DFT results

1. gaseous MgEt(OH), name: ethyl(hydroxo)magnesium: binary-encounter-Bethe (BEB) theory on Hartree-Fock orbitals with an ωB97M-V threshold (remark: not checked against measurements) peak total electron-impact ionization cross section 10.4 Å², electron energy at the peak of the ionization cross section 72 eV
2. gaseous Hf(OMe)3(SMe), name: (methanethiolato)trimethoxohafnium: binary-encounter-Bethe (BEB) theory on Hartree-Fock orbitals with an ωB97M-V threshold (remark: not checked against measurements; Hartree-Fock's electronic state may differ from DFT's) peak total electron-impact ionization cross section 23.1 Å², electron energy at the peak of the ionization cross section 78 eV
3. gaseous PdBr2, name: palladium dibromide: binary-encounter-Bethe (BEB) theory on Hartree-Fock orbitals with an ωB97M-V threshold (remark: not checked against measurements; Hartree-Fock's electronic state may differ from DFT's) peak total electron-impact ionization cross section 12.8 Å², electron energy at the peak of the ionization cross section 68 eV
4. gaseous WOF4(NHMe2), name: (dimethylamine)tetrafluorooxotungsten: binary-encounter-Bethe (BEB) theory on Hartree-Fock orbitals with an ωB97M-V threshold (remark: not checked against measurements; Hartree-Fock's electronic state may differ from DFT's) peak total electron-impact ionization cross section 15.1 Å², electron energy at the peak of the ionization cross section 104 eV
5. gaseous Zn(EtCp), name: (ethylcyclopentadienyl)zinc: binary-encounter-Bethe (BEB) theory on Hartree-Fock orbitals with an ωB97M-V threshold (remark: not checked against measurements) peak total electron-impact ionization cross section 18.9 Å², electron energy at the peak of the ionization cross section 74 eV
6. gaseous TaHCl4, name: tetrachlorohydridotantalum: binary-encounter-Bethe (BEB) theory on Hartree-Fock orbitals with an ωB97M-V threshold (remark: not checked against measurements; Hartree-Fock's electronic state may differ from DFT's) peak total electron-impact ionization cross section 15.8 Å², electron energy at the peak of the ionization cross section 72 eV
7. gaseous Ir(Me-amd)(CO), name: carbonyl(N,N'-dimethylacetamidinato)iridium: binary-encounter-Bethe (BEB) theory on Hartree-Fock orbitals with an ωB97M-V threshold (remark: not checked against measurements; Hartree-Fock's electronic state may differ from DFT's) peak total electron-impact ionization cross section 23.3 Å², electron energy at the peak of the ionization cross section 78 eV
8. gaseous TaCl(OEt), name: chloro(ethoxo)tantalum: binary-encounter-Bethe (BEB) theory on Hartree-Fock orbitals with an ωB97M-V threshold (remark: not checked against measurements; Hartree-Fock's electronic state may differ from DFT's; a ground state's spin is unsure; spin-contaminated) peak total electron-impact ionization cross section 14.8 Å², electron energy at the peak of the ionization cross section 72 eV